DFT results

* Sc2Ni2Cu in Immm: r2SCAN meta-GGA average volume per atom 15.2 Å^3/atom